Q: What does HSE06 give for CsRbV2N4 (F-43m) (remark: doubtful: the cell and its end members may not have kept one structure)?
A: The energy of mixing from RbVN2 and CsVN2 in the Fd-3m structure is -1.983 meV/atom.